Calculated properties

With DFT (PBE), we obtain for HfC [P63/mmc] an atomic volume of 14.9 Å3/atom.

With revTPSS, we obtain for HfPtNi2Si4 [Pm] a DOS near EF (about ±0.2 eV) of 0.402 states/eV per atom.

Calculations on CuAu-ordered GaAlN2 [P-4m2] (+1% biaxial strain in the (001) plane) with vdW-DF (remark: without LO-TO splitting) yield a highest-frequency Γ mode without LO–TO splitting of 650 1/cm.

With DFT (PBEsol), we obtain for K2CdHgCl6 [P4/mmm] (at 1.5 GPa) a lattice parameter along the a axis of 5.125 angstrom, a cell parameter along the c axis of 10.28 angstrom, a calculated density of 3.713 g/cm3, an average nearest-neighbour interatomic distance of 2.760 angstrom, a d_min(Hg–first shell) of 2.563 angstrom and a distance from mercury to the furthest atom in its first coordination sphere of 2.607 angstrom.